DFT results

Crystal, Space group, Case, Theory, Result
Al2NAs, "P3m1, No. 156", -, DFT-PBE, volume 16.3 Å³ per atom
calcium diazenide (CaN2), "I4/mmm, No. 139", "neutral interstitial H, 24-atom simulation cell", DFT (r2SCAN), density of states within about 0.4 eV of the Fermi level 0.437 states/eV per atom